r²SCAN gives MnVSe2 (Pnnm) an energy of formation of -1.0 eV per atom. r²SCAN predicts that YCoGa₅ (P4/mmm, tetragonal) has a density of 6.96 g/cm³, a cohesive energy of 3.74 eV/atom and a states at Fermi level of 0.26 per eV per atom.